First-principles data

Q: What does OFR2 give for the Fe-Ir compound FeIr3 (Pm-3m) (remark: doubtful)?
A: The maximum local spin moment is 2.885 Bohr magnetons.

Q: What does r2SCAN+rVV10 give for the (100) surface of CaMnOS (Cmc21) (7.5 Å film) (remark: not the ground state)?
A: The maximum local spin moment is 4.126 Bohr magnetons.